## monoclinic Cu₂In₂SiS₆(201̄) slab in Cc, top layer half a plane of S, then S, from the bulk band edges
DFT (r2SCAN) results
CBM depth below vacuum: 4.99 eV

## orthorhombic Ca₂SbF(001) slab in Cmce, top layer Sb, then Ca, from the bulk band edges
hybrid DFT (HSE06) results
CBM depth below vacuum: 2.59 eV

## rhombohedral Sr₇Zr(BO₃)₆(101̄1) slab in R3̄, top layer BO, then O, from the bulk band edges
DFT (r2SCAN) results
CBM depth below vacuum: 1.82 eV

## orthorhombic LaY₂TaO₇(110) slab in Cmcm, top layer half a plane of O, then 2 O and Y, from the bulk band edges
hybrid DFT (HSE06) results
CBM depth below vacuum: 1.79 eV

## rhombohedral uranium tetrafluoride oxide(101̄0) slab in R3m, top layer half a plane of F, then 2 O, from the bulk band edges
DFT (r2SCAN) results
CBM depth below vacuum: 7.48 eV

## triclinic C₂H₂₀CuLi₂N₆O₂₂P₆(101̄) slab in P1̄, top layer O (out of HNO₂), then O (out of HP₂O₃), H (out of HO), H, O (out of HO), H, HP₂O₂ (out of HP₂O₃), HNO (out of HNO₂) and O, from the bulk band edges
r2SCAN+rVV10 results
CBM depth below vacuum: 4.68 eV

## cubic Cd₃BeTe₄(110) slab in P4̄3m, top layer CdBeTe₂, then Te, from the bulk band edges
hybrid DFT (HSE06) results
CBM depth below vacuum: 3.72 eV

## YAB (yttrium aluminium borate) in R32, (112̄3) facet, top layer O, then half a plane of O, Y (out of YO), half a plane of B, half a plane of O, half a plane of O, AlBO (out of Al₂BO), O (out of 3 O) and O, from the bulk band edges
DFT (r2SCAN) results
CBM depth below vacuum: 1.38 eV

## orthorhombic RbLiO(101) slab in Pnma, top layer 2 Rb, then O, from the bulk band edges
DFT (r2SCAN) results
CBM depth below vacuum: -0.42 eV

## HfZrO4 in Cmmm, (010) surface, ending in O over HfZrO2, from the bulk band edges
hybrid DFT (HSE06) results
CBM depth below vacuum: 3.21 eV

## monoclinic Ag₂CdSiTeS₃(111) slab in Cm, top layer Ag, then S, from the bulk band edges
hybrid DFT (HSE06) results
CBM depth below vacuum: 4.26 eV

## Ba2Sr3Sb4 in P21/c, (100) surface, ending in Sb over Ba, from the bulk band edges
r2SCAN+rVV10 results
CBM depth below vacuum: 4.03 eV

## monoclinic NaMnF₄(101̄) slab in P2₁/c, top layer F, then F and NaMn, from the bulk band edges
hybrid DFT (HSE06) results
CBM depth below vacuum: 4.73 eV

## orthorhombic Li₂FeBr₄(201) slab in Cmmm, top layer Br, then Li₂FeBr₂, from the bulk band edges
r2SCAN+U results
CBM depth below vacuum: 3.20 eV

## monoclinic Ag₂Al₂Se₃S(110) slab in C2, top layer Se, then Al, from the bulk band edges
hybrid DFT (HSE06) results
CBM depth below vacuum: 4.08 eV

## tetragonal MgHgZn₂S₄(102) slab in I4̄2m, top layer MgHgZn₂S₄, then MgHgZn₂S₄, from the bulk band edges
hybrid DFT (HSE06) results
CBM depth below vacuum: 4.01 eV

## cubic Ba₂MnTeO₆(110) slab in Fm3̄m, top layer 2 O, then Ba₂MnTeO₂, from the bulk band edges
hybrid DFT (HSE06) results
CBM depth below vacuum: 3.44 eV

## β-cobaltous sulfate(011) slab, top layer O, then half a plane of Co and O, from the bulk band edges
r2SCAN+U results
CBM depth below vacuum: 4.57 eV

## fersmite (calcium metaniobate), (100) facet, top layer O, then Nb, from the bulk band edges
hybrid DFT (HSE06) results
CBM depth below vacuum: 3.66 eV

## tetragonal Hf₂ON₂(101) slab in I4/mmm, top layer N, then Hf, from the bulk band edges
hybrid DFT (HSE06) results
CBM depth below vacuum: 2.62 eV

## monoclinic BiMnO(PO₄) in P2₁/c, (010) facet, top layer O, then O, from the bulk band edges
r2SCAN+U results
CBM depth below vacuum: 3.46 eV

## monoclinic Ba₂SiP₂(010) slab in P2₁/c, top layer Ba, then Ba and 2 P, from the bulk band edges
r2SCAN+rVV10 results
CBM depth below vacuum: 1.73 eV

## tetragonal ordered Hf₀.₈₇₅Zr₀.₁₂₅O₂(001) slab in I4̄m2, top layer 4 O, then Hf₃Zr, from the bulk band edges
DFT (r2SCAN) results
CBM depth below vacuum: 3.20 eV

## Fe2(SO4)3 in R-3, (01-12) surface, ending in half a plane of O over O, from the bulk band edges
hybrid DFT (HSE06) results
CBM depth below vacuum: 6.31 eV

## Ca3Fe3SbSi2O14 in P321, (10-10) surface, ending in O over Ca, from the bulk band edges
hybrid DFT (HSE06) results
CBM depth below vacuum: 4.41 eV

## ureyite (NaCrSi₂O₆), (100) facet, top layer half a plane of NaCr, then O, from the bulk band edges
r2SCAN+U results
CBM depth below vacuum: 0.97 eV

## rhombohedral La₆MoO₁₂(213̄1) slab in R3̄, top layer O, then O and 2 O, from the bulk band edges
hybrid DFT (HSE06) results
CBM depth below vacuum: 2.68 eV

## hexagonal Ba₅In₂Al₂IrO₁₃Cl(101̄0) slab in P6₃/mmc, top layer Ba₄Al₂O₃Cl, then 2 O, from the bulk band edges
DFT (r2SCAN) results
CBM depth below vacuum: 3.77 eV

## monoclinic GeBr₂F₁₀(001) slab in P2₁/c, top layer half a plane of F, then half a plane of F, Br, F, F, half a plane of F, F, Ge, F, half a plane of F and F, from the bulk band edges
r2SCAN+rVV10 results
CBM depth below vacuum: 5.13 eV

## rhombohedral Sr₄IrO₆(101̄1) slab in R3̄c, top layer O, then 2 Sr, from the bulk band edges
hybrid DFT (HSE06) results
CBM depth below vacuum: 1.47 eV

## monoclinic trisilver phosphate(001) slab in C2/c, top layer half a plane of Ag, then Ag and O, from the bulk band edges
DFT (r2SCAN) results
CBM depth below vacuum: 4.63 eV

## GaAl2As3 in Cc, (010) surface, ending in GaAlAs2 over Al2As2, from the bulk band edges
hybrid DFT (HSE06) results
CBM depth below vacuum: 3.58 eV